Relaxed structures from a DFT study of these cases:
- an O vacancy with added SH near the interface of amorphous SiO2 on amorphous InGaZnO4
- an O vacancy near the interface of amorphous SiO2 on amorphous InGaZnO4

They can include metastable forms and reference structures, such as a clean host or a free molecule. Learned potentials proposed many of the starting structures, and made any amorphous part.

A periodic cell (Ga20HIn20O149SSi35Zn20, charge +3), relaxed in r2SCAN:
246
Lattice="11 0 0 0 11 0 0 0 26.3236" pbc="T T T"
Si 9.327 10.102 0.103
O 7.631 9.984 0.186
O 4.716 10.288 0.169
O 9.782 0.56 0.49
O 6.746 1.917 0.496
Zn 0.474 5.812 0.527
O 1.563 7.495 0.522
Zn 8.864 2.157 0.638
O 4.644 3.761 0.635
Ga 6.291 0.172 0.727
O 2.147 2.523 0.75
O 2.049 10.414 0.838
In 5.411 5.817 0.904
O 9.576 6.044 1
O 6.65 7.486 1.172
O 10.022 9.054 1.167
Ga 0.925 8.797 1.848
In 8.647 7.59 1.892
Zn 3.038 3.909 1.956
In 1.902 1.04 2.195
O 9.128 3.306 2.171
O 1.133 4.805 2.178
O 6.064 10.854 2.504
Zn 4.606 9.458 2.596
O 4.339 5.486 2.696
O 2.715 8.514 2.82
Ga 10.758 3.699 2.851
O 10.997 7.571 3.11
O 6.044 2.947 3.196
O 0.728 10.304 3.19
O 3.511 10.995 3.343
O 0.556 2.134 3.395
Zn 7.899 2.612 3.428
O 3.21 2.605 3.45
Zn 3.701 7.069 3.709
O 8.189 8.597 3.665
Ga 5.608 4.621 3.779
Zn 0.894 6.012 3.803
Zn 7.477 10.369 3.782
O 7.072 5.742 3.921
In 5.059 1.289 3.974
Ga 2.275 9.862 4.134
O 8.592 0.939 4.153
O 5.133 8.34 4.214
O 10.432 4.667 4.48
In 10.667 0.676 4.611
Zn 6.854 7.524 4.795
In 10 8.27 4.795
O 2.442 6.244 4.967
Ga 2.545 2.25 5.133
O 6.27 0.005 5.252
In 8.477 5.068 5.364
O 1.734 0.618 5.451
O 4.839 4.694 5.466
O 7.395 3.278 5.567
O 2.61 9.096 5.738
O 10.151 10.028 5.791
O 4.241 1.94 5.912
O 8.659 7.061 5.934
Zn 5.095 9.476 5.857
In 7.987 1.283 6.234
O 10.175 1.974 6.238
Zn 10.923 3.767 6.225
Ga 3.19 5.026 6.219
O 0.243 7.211 6.214
O 1.929 3.617 6.304
Ga 1.988 7.575 6.545
Ga 5.75 3.592 6.695
O 6.219 8.053 6.826
O 9.55 4.873 7.317
In 2.07 10.581 7.277
O 6.227 1.906 7.488
O 3.148 6.415 7.465
Ga 10.011 6.763 7.529
O 4.287 10.248 7.491
Ga 4.582 1.079 7.62
O 6.645 4.999 7.656
Zn 9.93 10.026 7.695
O 7.934 10.71 7.781
O 4.135 3.991 7.933
Zn 5.376 6.59 7.879
Ga 7.475 8.854 7.898
Zn 10.53 1.802 8.219
O 1.748 8.688 8.284
O 0.356 0.066 8.435
O 2.845 1.359 8.363
O 8.647 2.268 8.358
Ga 2.522 3.171 8.447
O 9.209 8.277 8.352
Ga 8.06 4.059 8.515
O 0.7 3.342 8.804
O 0.378 6.312 8.899
Ga 7.111 1.228 9.104
O 4.439 7.627 9.351
In 2.323 7.021 9.502
O 5.2 0.733 9.583
O 6.802 8.9 9.633
In 4.804 9.673 9.579
Ga 10.838 4.738 9.653
O 6.786 3.167 9.784
Zn 5.11 4.098 9.837
O 9 4.869 9.931
Zn 0.995 9.658 9.907
O 3.313 3.258 10.3
O 6.261 5.808 10.589
O 2.923 10.199 10.624
O 7.83 0.547 10.693
In 3.256 1.238 10.777
In 8.422 9.475 10.788
O 10.386 10.166 10.834
Ga 4.949 6.976 11.044
O 3.406 5.934 11.072
Ga 7.971 5.685 11.269
O 1.488 8.077 11.295
O 9.858 2.431 11.398
O 0.542 4.973 11.377
In 7.81 2.519 11.492
Zn 2.405 4.343 11.596
Ga 10.63 0.794 11.685
O 8.953 7.191 11.722
O 1.35 1.452 11.854
O 4.815 8.612 11.955
In 0.081 6.905 12.282
O 5.94 2.406 12.399
Zn 10.465 3.82 12.618
O 7.97 4.386 12.605
In 2.777 9.268 12.592
O 7.603 9.382 12.724
O 3.697 1.062 12.925
O 9.958 0.038 13.335
S 4.973 5.682 13.45
Si 5.17 1.469 13.496
O 2.426 3.993 13.525
Ga 5.765 9.229 13.472
Zn 7.965 0.115 13.575
Zn 8.562 7.933 13.58
O 5.997 0.072 13.658
O 10.295 5.501 13.711
O 10.479 8.376 13.73
O 2.007 6.642 13.838
O 1.386 10.273 13.82
In 1.857 1.721 13.907
O 8.258 1.958 14.115
Si 10.84 9.909 14.146
O 10.891 2.668 14.169
In 6.805 3.562 14.198
Si 2.962 5.313 14.254
O 4.038 9.224 14.425
O 6.67 8.05 14.636
H 1.637 7.019 14.652
O 5.224 2.406 14.809
O 5.999 5.502 14.84
Si 9.547 2.433 15.017
Si 9.7 5.372 15.191
O 8.468 6.467 15.331
O 8.924 3.937 15.428
Si 6.871 6.774 15.561
O 10.324 10.028 15.684
O 3.19 5.455 15.807
O 2.256 1.824 15.854
Si 4.061 9.579 16.045
O 10.891 5.543 16.238
O 9.782 1.52 16.303
O 5.372 10.488 16.289
O 7.891 10.753 16.504
O 2.74 10.33 16.567
Si 9.49 10.966 16.711
O 4.284 8.218 16.886
Si 2.472 0.862 17.112
O 6.459 6.79 17.086
O 4.37 3.664 17.248
Si 6.486 0.118 17.265
Si 3.391 4.92 17.337
O 6.267 1.72 17.421
O 1.873 4.669 17.836
Si 0.407 5.374 17.772
Si 5.123 7.3 17.919
O 3.754 1.274 18.033
O 1.199 0.908 18.096
Si 4.921 2.385 18.069
O 4.161 6.04 18.213
O 9.928 10.665 18.217
O 0.509 6.898 18.3
O 10.344 4.482 18.578
O 6.442 10.471 18.741
Si 10.938 0.641 19.053
O 5.716 8.018 19.232
O 10.057 1.968 19.336
O 5.307 2.893 19.553
O 2.542 8.065 19.574
Si 1.104 7.33 19.738
Si 10.238 3.477 19.854
Si 5.825 9.527 19.893
O 4.292 9.873 20.287
O 3.091 3.958 20.449
O 0.411 10.971 20.425
O 0.117 8.353 20.5
O 1.315 5.983 20.587
O 0.599 3.491 20.707
Si 4.658 3.742 20.761
O 8.998 3.971 20.776
O 5.287 5.234 20.906
Si 3.299 8.734 20.857
Si 1.741 4.527 21.12
Si 0.609 9.664 21.341
O 6.661 9.671 21.255
O 4.062 7.555 21.674
O 2.163 9.444 21.757
O 4.852 2.945 22.145
Si 5.029 6.324 22.08
Si 8.749 3.884 22.371
O 6.486 6.903 22.426
O 7.449 2.989 22.661
O 1.912 4.671 22.712
O 10.78 9.828 22.69
Si 6.693 10.295 22.776
O 6.004 0.756 22.86
O 8.902 7.993 22.875
O 10.115 3.344 23.043
Si 6.023 2.344 23.078
O 8.523 5.353 23.088
O 8.27 10.548 23.086
Si 7.849 6.84 23.251
O 4.37 5.528 23.355
Si 9.406 9.454 23.407
O 6.021 9.313 23.85
Si 2.913 5.038 23.913
O 5.689 2.745 24.616
Si 10.562 3.403 24.603
O 2.356 6.338 24.728
O 0.735 2.321 24.845
O 2.963 3.693 24.831
O 7.571 6.91 24.86
O 9.695 9.456 24.991
O 2.833 9.088 25.091
O 2.99 0.912 25.181
O 10.907 4.904 25.17
O 9.131 3.157 25.369
Si 2.24 2.361 25.452
In 6.2 8.44 25.649
In 8.711 5.252 25.654
Si 2.757 7.57 25.703
Si 3.131 10.461 25.932
Si 5.934 3.194 26.144
O 4.31 7.283 26.186
O 6.856 4.547 26.29

A periodic cell (Ga20HIn20O149SSi35Zn20, charge +1), relaxed in r2SCAN:
246
Lattice="11 0 0 0 11 0 0 0 26.3236" pbc="T T T"
O 6.882 4.544 0.003
Si 9.331 10.088 0.102
O 4.748 10.297 0.089
O 7.638 9.978 0.178
O 9.786 0.558 0.433
O 6.741 1.901 0.454
O 1.566 7.488 0.522
Zn 8.86 2.151 0.619
O 4.648 3.757 0.596
Zn 0.469 5.8 0.555
Ga 6.292 0.16 0.727
O 2.157 2.513 0.728
O 2.091 10.424 0.817
In 5.423 5.811 0.924
O 9.569 6.039 0.994
O 6.668 7.477 1.161
O 10.02 9.054 1.177
In 8.66 7.583 1.913
Ga 0.936 8.764 1.881
Zn 3.024 3.898 1.956
In 1.904 1.025 2.191
O 9.085 3.26 2.178
O 1.097 4.767 2.18
O 6.064 10.81 2.495
O 4.328 5.447 2.681
Zn 4.62 9.416 2.678
O 2.72 8.494 2.835
Ga 10.721 3.657 2.857
O 10.977 7.524 3.093
O 0.742 10.288 3.148
O 6.029 2.896 3.165
O 3.518 10.967 3.329
O 0.501 2.076 3.354
O 3.177 2.574 3.428
Zn 7.885 2.544 3.466
Zn 3.691 7.031 3.727
O 8.184 8.584 3.678
Ga 5.591 4.567 3.779
Zn 7.431 10.33 3.843
O 7.054 5.686 3.907
Zn 0.844 5.956 3.852
In 5.051 1.252 3.982
O 8.582 0.872 4.212
Ga 2.259 9.873 4.151
O 5.146 8.273 4.25
O 10.394 4.594 4.488
In 10.664 0.652 4.646
In 9.984 8.223 4.798
O 2.434 6.196 4.93
Zn 6.853 7.459 4.854
Ga 2.563 2.255 5.142
O 6.198 10.95 5.268
O 1.767 0.606 5.408
O 4.805 4.654 5.446
In 8.438 5.006 5.38
O 7.333 3.214 5.556
O 2.637 9.061 5.724
O 10.539 9.903 5.783
O 4.268 1.945 5.895
O 8.614 7.017 5.882
Zn 5.06 9.379 5.935
O 0.204 7.063 6.141
In 7.951 1.283 6.312
O 10.139 1.929 6.284
O 1.903 3.604 6.271
Zn 10.904 3.723 6.29
Ga 3.185 5.028 6.263
Ga 1.915 7.557 6.491
Ga 5.683 3.564 6.708
O 6.243 8.005 6.905
O 9.5 4.832 7.298
In 2.014 10.549 7.26
O 2.986 6.408 7.447
Ga 10.014 6.694 7.532
O 4.266 10.211 7.531
O 8.145 10.6 7.534
Ga 4.533 1.034 7.609
O 6.173 1.882 7.563
O 6.654 4.954 7.63
Zn 10.031 9.924 7.656
O 4.061 3.958 7.891
Ga 7.54 8.887 7.858
O 2.788 1.326 8.242
O 1.603 8.683 8.229
Zn 10.413 1.745 8.297
Zn 5.755 6.643 8.299
O 9.232 8.204 8.303
O 8.537 2.271 8.423
Ga 2.444 3.114 8.431
O 0.336 0.069 8.471
Ga 8.018 4.069 8.571
O 0.612 3.324 8.742
O 0.327 6.275 8.885
Ga 6.898 1.463 9.317
In 2.297 7.013 9.393
O 4.399 7.685 9.399
O 5.094 0.758 9.64
O 6.853 9.062 9.577
Ga 10.816 4.713 9.675
In 4.809 9.674 9.659
Zn 4.899 4.168 9.815
O 6.661 3.299 9.897
O 8.979 4.892 9.939
Zn 0.965 9.661 9.944
O 3.178 3.13 10.252
O 6.333 6.114 10.345
O 3.469 5.646 10.531
O 2.859 10.186 10.625
O 7.754 0.664 10.755
In 3.2 1.195 10.853
In 8.374 9.585 10.87
O 10.356 10.223 10.869
Ga 4.815 6.875 11.129
Ga 7.928 5.787 11.231
O 1.556 8.015 11.274
O 9.818 2.497 11.417
O 0.571 4.983 11.355
Zn 2.448 4.351 11.568
Ga 10.58 0.852 11.745
In 7.772 2.619 11.695
O 8.966 7.257 11.686
O 1.303 1.488 11.895
O 4.803 8.637 11.955
In 0.069 6.927 12.249
O 5.814 2.347 12.383
Zn 10.604 3.823 12.64
O 7.751 4.543 12.583
In 2.795 9.286 12.629
O 7.618 9.427 12.806
O 3.647 0.92 12.965
S 4.808 5.739 13.187
O 9.894 0.063 13.373
Si 5.123 1.399 13.521
O 2.354 3.983 13.491
Ga 5.803 9.114 13.526
Zn 8.56 7.891 13.597
O 5.962 0.015 13.726
Zn 7.907 0.194 13.717
O 10.29 5.513 13.672
O 10.48 8.402 13.691
O 1.941 6.645 13.827
O 1.358 10.298 13.798
In 1.848 1.748 13.943
O 8.158 2.136 14.088
O 10.851 2.606 14.135
Si 2.979 5.34 14.133
Si 10.816 9.924 14.133
In 6.384 3.849 14.155
O 6.735 7.758 14.501
O 4.058 9.143 14.472
H 1.465 6.853 14.649
O 5.084 2.361 14.799
Si 9.484 2.519 15
Si 9.826 5.439 15.215
O 9.139 4.014 15.547
O 8.737 6.638 15.481
O 6.503 5.207 15.631
O 3.251 5.426 15.697
Si 7.075 6.676 15.695
O 10.345 10.027 15.69
O 2.176 1.865 15.906
O 0.137 5.619 16.149
Si 4.045 9.558 16.071
O 9.703 1.521 16.243
O 5.364 10.456 16.309
O 2.728 10.364 16.521
O 7.88 10.714 16.461
Si 9.476 10.977 16.671
O 4.21 8.269 17.019
Si 2.467 0.873 17.118
O 6.663 7.304 17.121
O 4.374 3.611 17.182
Si 3.538 4.962 17.222
Si 6.493 0.083 17.257
O 6.283 1.68 17.426
Si 0.555 5.443 17.707
O 2.044 4.818 17.851
Si 5.245 7.392 17.907
O 3.764 1.262 18.033
Si 4.936 2.375 18.029
O 1.223 0.869 18.147
O 4.442 6.002 18.072
O 9.893 10.712 18.196
O 0.547 6.954 18.292
O 10.488 4.521 18.5
O 6.475 10.44 18.74
Si 10.912 0.664 19.04
O 10.075 2.026 19.287
O 5.68 8.018 19.343
O 5.318 2.924 19.511
O 2.579 8.085 19.59
Si 1.135 7.359 19.732
Si 10.299 3.537 19.778
Si 5.848 9.541 19.921
O 4.326 9.924 20.343
O 0.313 0.004 20.447
O 3.112 3.975 20.46
O 0.141 8.377 20.495
O 1.333 6.014 20.591
O 0.631 3.511 20.68
Si 4.685 3.768 20.724
O 9.067 4.05 20.713
O 5.288 5.27 20.888
Si 3.319 8.777 20.867
Si 1.761 4.554 21.107
Si 0.604 9.695 21.334
O 6.708 9.717 21.268
O 4.041 7.59 21.72
O 2.168 9.517 21.729
O 4.905 2.961 22.102
Si 5.021 6.35 22.067
Si 8.791 3.923 22.303
O 6.479 6.928 22.415
O 7.501 3.001 22.57
O 1.912 4.69 22.705
O 10.807 9.811 22.711
Si 6.731 10.321 22.791
O 6.05 0.785 22.887
O 8.898 8.008 22.86
Si 6.079 2.381 23.041
O 10.138 3.382 23.014
O 8.529 5.375 23.038
O 8.31 10.57 23.11
Si 7.846 6.852 23.23
O 4.377 5.532 23.339
Si 9.424 9.451 23.416
O 6.062 9.324 23.849
Si 2.923 5.04 23.902
O 5.761 2.828 24.569
Si 10.567 3.419 24.581
O 2.372 6.332 24.733
O 0.74 2.336 24.821
O 2.976 3.683 24.801
O 7.569 6.9 24.84
O 9.703 9.412 24.999
O 2.992 0.911 25.14
O 2.843 9.079 25.079
O 10.907 4.915 25.165
O 9.136 3.16 25.343
Si 2.246 2.358 25.433
In 8.713 5.257 25.645
Si 2.765 7.567 25.709
In 6.201 8.444 25.652
Si 3.152 10.464 25.905
Si 5.952 3.203 26.126
O 4.319 7.279 26.193

A periodic cell (Ga20HIn20O149SSi35Zn20, charge +2, net moment 1 μB), relaxed in r2SCAN:
246
Lattice="11 0 0 0 11 0 0 0 26.3236" pbc="T T T"
O 6.875 4.555 0
Si 9.332 10.104 0.101
O 4.734 10.3 0.128
O 7.637 9.987 0.182
O 9.785 0.569 0.457
O 6.743 1.917 0.475
Zn 0.477 5.816 0.532
O 1.567 7.501 0.524
Zn 8.866 2.164 0.62
O 4.647 3.771 0.616
Ga 6.293 0.173 0.726
O 2.158 2.524 0.741
O 2.075 10.424 0.837
In 5.416 5.823 0.919
O 9.579 6.057 0.989
O 6.654 7.494 1.166
O 10.024 9.068 1.176
In 8.65 7.596 1.89
Ga 0.933 8.79 1.865
Zn 3.036 3.908 1.96
In 1.919 1.041 2.199
O 9.11 3.311 2.155
O 1.124 4.799 2.172
O 6.066 10.835 2.5
Zn 4.624 9.438 2.646
O 4.333 5.473 2.696
Ga 10.746 3.69 2.84
O 2.731 8.509 2.829
O 10.996 7.564 3.107
O 6.025 2.927 3.179
O 0.738 10.296 3.183
O 0.522 2.109 3.35
O 3.189 2.588 3.446
Zn 7.888 2.608 3.419
O 3.525 10.983 3.353
Zn 3.699 7.055 3.73
O 8.178 8.591 3.657
Ga 5.599 4.599 3.785
Zn 0.881 5.998 3.817
Zn 7.48 10.363 3.794
O 7.062 5.718 3.911
In 5.068 1.27 3.993
O 8.585 0.94 4.149
Ga 2.276 9.865 4.144
O 5.143 8.31 4.252
O 10.428 4.646 4.471
In 10.664 0.678 4.61
Zn 6.863 7.493 4.828
In 9.98 8.265 4.79
O 2.439 6.228 4.96
Ga 2.56 2.243 5.149
O 6.273 10.977 5.263
O 1.732 0.61 5.441
In 8.471 5.039 5.362
O 7.371 3.26 5.547
O 4.821 4.67 5.464
O 2.59 9.082 5.74
O 10.141 10.027 5.78
O 4.251 1.919 5.911
O 8.63 7.038 5.899
Zn 5.106 9.435 5.902
In 7.988 1.289 6.243
O 10.169 1.976 6.235
Zn 10.932 3.769 6.24
O 0.203 7.184 6.177
O 1.932 3.607 6.297
Ga 3.192 5.035 6.255
Ga 1.937 7.565 6.529
Ga 5.731 3.587 6.706
O 6.249 8.047 6.89
O 9.546 4.862 7.298
In 2.071 10.576 7.285
O 6.223 1.909 7.497
O 2.975 6.379 7.492
Ga 9.991 6.751 7.523
O 4.283 10.227 7.502
Ga 4.59 1.055 7.636
O 6.68 4.981 7.643
Zn 9.961 10.023 7.696
O 7.953 10.743 7.788
O 4.13 3.989 7.928
Ga 7.498 8.912 7.916
Zn 10.521 1.81 8.229
Zn 5.654 6.607 8.153
O 2.843 1.353 8.333
O 9.218 8.287 8.304
O 1.681 8.704 8.268
O 0.357 0.088 8.438
O 8.64 2.269 8.363
Ga 2.514 3.162 8.448
Ga 8.048 4.037 8.545
O 0.688 3.363 8.785
O 0.303 6.342 8.911
Ga 7.106 1.236 9.13
O 4.435 7.619 9.37
In 2.284 7.026 9.452
O 5.196 0.712 9.576
Ga 10.809 4.749 9.647
O 6.831 8.913 9.649
In 4.818 9.646 9.619
O 6.759 3.164 9.808
Zn 5.061 4.083 9.851
O 8.973 4.897 9.916
Zn 0.981 9.657 9.931
O 3.285 3.204 10.292
O 6.24 5.87 10.477
O 2.914 10.184 10.607
O 7.808 0.549 10.716
In 3.236 1.21 10.788
O 3.345 5.807 10.842
O 10.371 10.186 10.839
In 8.407 9.481 10.877
Ga 4.841 6.901 11.114
Ga 7.927 5.696 11.258
O 1.513 8.073 11.296
O 9.799 2.447 11.386
O 0.499 4.966 11.368
In 7.744 2.503 11.566
Zn 2.342 4.299 11.572
Ga 10.589 0.823 11.695
O 8.927 7.201 11.706
O 1.319 1.468 11.835
O 4.803 8.591 11.964
In 0.072 6.915 12.258
O 5.838 2.343 12.384
Zn 10.391 3.842 12.616
O 7.888 4.399 12.584
In 2.792 9.313 12.614
O 7.632 9.389 12.813
O 3.645 0.927 12.926
S 4.858 5.565 13.234
O 9.911 0.056 13.343
Si 5.115 1.383 13.498
O 2.37 3.95 13.504
Ga 5.792 9.13 13.509
Zn 8.559 7.866 13.618
O 5.967 0.004 13.665
Zn 7.925 0.142 13.698
O 10.274 5.524 13.695
O 10.478 8.392 13.693
O 1.976 6.61 13.807
O 1.357 10.304 13.801
In 1.818 1.725 13.901
O 10.836 2.638 14.117
Si 10.813 9.92 14.125
O 8.171 2.046 14.152
In 6.606 3.634 14.211
Si 2.955 5.286 14.183
O 6.68 7.798 14.514
O 4.046 9.157 14.453
H 1.558 6.916 14.628
O 5.123 2.309 14.803
Si 9.509 2.485 15.02
Si 9.781 5.413 15.222
O 6.285 5.276 15.364
O 9.044 3.987 15.506
O 8.646 6.58 15.459
O 3.222 5.447 15.734
Si 6.994 6.681 15.652
O 10.323 10.022 15.675
O 2.185 1.85 15.859
Si 4.051 9.565 16.058
O 0.061 5.571 16.183
O 9.761 1.518 16.273
O 5.376 10.459 16.286
O 2.732 10.358 16.52
O 7.887 10.74 16.472
Si 9.486 10.97 16.686
O 4.231 8.258 16.981
Si 2.461 0.876 17.093
O 6.613 7.151 17.132
O 4.382 3.631 17.187
Si 6.487 0.096 17.255
Si 3.493 4.948 17.261
O 6.275 1.695 17.42
Si 0.51 5.409 17.736
O 1.992 4.755 17.848
Si 5.204 7.369 17.923
O 3.752 1.272 18.011
Si 4.925 2.38 18.035
O 1.209 0.89 18.11
O 4.351 6.013 18.12
O 9.91 10.687 18.203
O 0.541 6.928 18.293
O 10.441 4.5 18.529
O 6.452 10.451 18.734
Si 10.926 0.654 19.04
O 10.068 2 19.307
O 5.679 8.025 19.324
O 5.302 2.916 19.519
O 2.567 8.074 19.589
Si 1.123 7.348 19.736
Si 10.279 3.51 19.81
Si 5.831 9.547 19.917
O 4.305 9.915 20.332
O 0.366 10.992 20.429
O 3.103 3.977 20.459
O 0.13 8.37 20.493
O 1.317 6.001 20.593
O 0.621 3.499 20.695
Si 4.673 3.763 20.735
O 9.042 4.021 20.736
O 5.289 5.26 20.895
Si 3.309 8.761 20.869
Si 1.751 4.545 21.117
Si 0.605 9.684 21.334
O 6.688 9.719 21.265
O 4.048 7.58 21.71
O 2.161 9.483 21.747
O 4.886 2.959 22.116
Si 5.025 6.343 22.073
Si 8.777 3.914 22.328
O 6.482 6.923 22.421
O 7.482 3.003 22.606
O 1.91 4.686 22.712
O 10.788 9.829 22.695
Si 6.712 10.322 22.791
O 6.029 0.784 22.89
O 8.898 8.01 22.868
O 10.132 3.374 23.022
Si 6.057 2.378 23.059
O 8.53 5.373 23.057
O 8.288 10.569 23.113
Si 7.848 6.853 23.238
O 4.375 5.533 23.347
Si 9.415 9.46 23.413
O 6.037 9.326 23.849
Si 2.919 5.045 23.909
O 5.734 2.813 24.59
Si 10.565 3.419 24.586
O 2.365 6.34 24.734
O 0.737 2.337 24.836
O 2.971 3.693 24.817
O 7.569 6.909 24.849
O 9.706 9.437 24.997
O 2.837 9.091 25.088
O 2.988 0.917 25.164
O 10.907 4.917 25.165
O 9.131 3.167 25.346
Si 2.243 2.367 25.444
In 8.713 5.261 25.648
In 6.199 8.448 25.648
Si 2.762 7.575 25.707
Si 3.143 10.469 25.922
Si 5.946 3.211 26.137
O 4.315 7.287 26.19

A periodic cell (Ga20HIn20O149SSi35Zn20, charge +3), relaxed in r2SCAN:
246
Lattice="11 0 0 0 11 0 0 0 26.3236" pbc="T T T"
Si 9.27 10.123 0.115
O 7.575 10 0.212
O 4.581 10.319 0.369
O 9.728 0.574 0.523
O 6.684 1.922 0.499
O 1.531 7.499 0.531
O 4.592 3.781 0.608
Zn 0.446 5.82 0.556
Zn 8.789 2.171 0.704
O 2.023 2.597 0.719
Ga 6.251 0.182 0.775
O 1.856 10.441 0.777
In 5.414 5.816 0.919
O 9.56 6.009 1.096
O 6.747 7.421 1.187
O 9.963 9.053 1.158
Ga 0.809 8.884 1.818
Zn 2.95 3.997 1.889
In 1.694 1.112 2.124
In 8.7 7.583 2.063
O 9.082 3.19 2.308
O 1.037 4.869 2.262
Zn 4.439 9.583 2.422
O 6.049 10.964 2.568
O 4.287 5.533 2.673
O 2.419 8.597 2.837
Ga 10.646 3.796 2.971
O 3.355 0.074 3.143
O 0.575 10.477 3.139
O 6.027 3.086 3.18
O 10.728 7.65 3.192
O 3.147 2.687 3.311
Zn 3.474 7.12 3.524
O 0.566 2.283 3.584
Zn 7.839 2.666 3.645
In 4.891 1.428 3.737
Ga 5.551 4.722 3.812
O 8.079 8.694 3.825
Zn 0.683 6.112 3.879
O 4.937 8.38 3.911
O 7.064 5.817 4.001
Ga 2.136 10.024 4.12
Zn 7.217 10.444 4.066
O 8.463 0.917 4.394
O 10.218 4.783 4.565
Zn 6.576 7.599 4.587
In 10.601 0.724 4.668
O 2.326 6.337 4.898
Ga 2.388 2.399 4.963
In 9.878 8.375 4.968
O 5.634 0.041 5.277
O 1.856 0.67 5.361
O 4.817 4.935 5.501
O 7.315 3.314 5.621
O 4.274 2.302 5.698
In 8.257 5.252 5.651
O 2.624 9.133 5.663
Zn 4.731 9.267 5.731
O 10.781 9.978 5.85
Ga 3.088 5.115 6.124
O 1.854 3.722 6.171
O 10.228 2.021 6.307
Zn 10.851 3.873 6.261
O 0.172 7.163 6.251
O 8.57 7.309 6.325
In 8.069 1.449 6.467
Ga 1.905 7.658 6.501
O 6.032 7.968 6.561
Ga 5.584 3.597 6.674
Ga 4.643 0.869 6.861
O 8.152 10.386 7.012
In 1.98 10.632 7.244
O 9.513 4.973 7.4
O 3.081 6.479 7.393
O 6.113 1.786 7.538
Ga 7.551 8.668 7.505
O 4.228 10.168 7.467
O 6.661 5.018 7.564
Zn 9.987 10.055 7.647
Zn 5.256 6.583 7.72
Ga 10.073 6.847 7.723
O 4.112 4.083 7.938
O 3.02 1.341 7.988
O 1.693 8.693 8.246
Zn 10.493 1.848 8.324
O 8.587 2.349 8.367
Ga 2.601 3.047 8.408
O 0.345 0.128 8.506
Ga 8.002 4.113 8.555
O 9.3 8.383 8.558
O 0.757 3.335 8.734
O 0.403 6.279 8.995
O 6.797 9.027 9.21
Ga 6.598 1.416 9.313
O 4.449 7.597 9.311
In 4.776 9.662 9.448
In 2.37 6.995 9.452
Ga 10.892 4.659 9.683
O 6.637 3.266 9.826
Zn 4.939 4.235 9.881
Zn 0.99 9.626 9.905
O 5.096 0.614 10.013
O 9.046 4.697 10.009
O 3.244 3.085 10.256
O 7.856 0.621 10.408
In 8.419 9.527 10.43
O 6.468 5.952 10.553
O 2.85 10.107 10.627
In 3.275 1.127 10.915
O 3.668 5.668 10.856
O 10.406 10.103 10.878
Ga 5.051 6.962 10.981
Ga 8.082 5.656 11.323
O 1.615 7.889 11.306
O 9.963 2.316 11.427
In 7.937 2.531 11.404
O 0.622 4.863 11.393
Zn 2.467 4.248 11.571
O 9.125 7.102 11.688
Ga 10.727 0.683 11.769
O 4.838 8.545 11.931
O 1.42 1.375 11.979
In 0.166 6.8 12.317
O 6.129 2.269 12.425
O 7.614 9.419 12.415
O 8.055 4.316 12.608
In 2.823 9.153 12.592
Zn 10.579 3.711 12.656
O 3.809 1.009 13.02
Zn 8.637 8.054 13.337
Zn 8.052 0.065 13.444
S 5.098 5.593 13.415
Ga 5.846 9.184 13.389
O 10.038 10.94 13.404
Si 5.309 1.395 13.533
O 2.541 3.934 13.505
O 10.382 5.393 13.727
O 10.531 8.289 13.748
O 6.116 10.986 13.748
O 2.132 6.573 13.837
O 1.466 10.142 13.859
In 1.978 1.683 13.997
O 8.372 1.864 14.128
O 10.996 2.576 14.209
In 6.953 3.49 14.222
Si 3.092 5.243 14.246
Si 10.919 9.803 14.205
O 6.902 7.992 14.439
O 4.155 9.154 14.419
H 1.786 6.953 14.661
O 5.351 2.368 14.822
O 6.128 5.478 14.797
Si 9.646 2.332 15.046
Si 9.788 5.291 15.212
O 9.023 3.841 15.445
O 8.573 6.359 15.428
Si 7.013 6.771 15.482
O 10.408 9.918 15.742
O 3.308 5.389 15.798
O 2.323 1.877 15.941
Si 4.131 9.552 16.032
O 0.008 5.45 16.231
O 9.881 1.419 16.332
O 5.465 10.403 16.344
O 2.821 10.363 16.49
O 7.974 10.674 16.594
Si 9.575 10.872 16.757
O 4.229 8.205 16.916
O 6.498 6.936 16.966
Si 2.557 0.848 17.145
Si 6.563 0.067 17.318
O 4.441 3.607 17.264
Si 3.494 4.886 17.341
O 6.345 1.674 17.45
Si 0.485 5.337 17.778
O 1.977 4.693 17.863
Si 5.177 7.315 17.876
O 1.297 0.84 18.142
O 3.843 1.219 18.072
Si 5 2.342 18.096
O 4.308 5.996 18.187
O 0.499 6.871 18.294
O 10.032 10.585 18.262
O 10.44 4.42 18.582
O 6.486 10.475 18.816
Si 0.021 0.589 19.083
O 5.764 8.007 19.21
O 10.135 1.915 19.334
O 5.352 2.874 19.581
O 2.53 8.019 19.573
Si 1.08 7.309 19.735
Si 10.301 3.422 19.858
Si 5.833 9.496 19.916
O 4.285 9.82 20.274
O 3.127 4.005 20.45
O 0.111 8.342 20.509
O 0.477 10.954 20.478
O 1.268 5.956 20.581
O 0.643 3.445 20.747
O 9.031 3.899 20.747
Si 4.684 3.732 20.771
O 5.363 5.198 20.949
Si 3.299 8.679 20.851
Si 1.758 4.527 21.125
O 6.616 9.619 21.312
Si 0.63 9.629 21.373
O 4.066 7.496 21.655
O 2.179 9.37 21.785
Si 5.056 6.3 22.097
O 4.817 2.915 22.152
Si 8.736 3.865 22.335
O 6.479 6.939 22.468
O 7.421 2.989 22.634
O 1.929 4.712 22.713
O 10.8 9.806 22.723
Si 6.684 10.285 22.81
O 5.995 0.746 22.877
O 8.911 7.996 22.879
O 8.525 5.353 22.991
Si 6.007 2.336 23.075
O 10.07 3.328 23.067
O 8.271 10.549 23.061
Si 7.876 6.821 23.23
O 4.398 5.514 23.38
Si 9.402 9.46 23.408
Si 2.93 5.042 23.921
O 6.032 9.35 23.945
O 5.674 2.754 24.607
Si 10.52 3.404 24.62
O 0.7 2.315 24.808
O 2.948 3.679 24.811
O 2.397 6.33 24.769
O 7.619 6.867 24.849
O 9.637 9.482 25.003
O 2.833 9.093 25.125
O 2.966 0.927 25.223
O 10.878 4.907 25.19
Si 2.193 2.375 25.432
O 9.112 3.161 25.43
In 8.702 5.255 25.736
Si 2.757 7.575 25.744
In 6.295 8.379 25.678
Si 3.042 10.473 25.975
Si 5.888 3.2 26.137
O 6.829 4.539 26.3
O 4.317 7.324 26.26
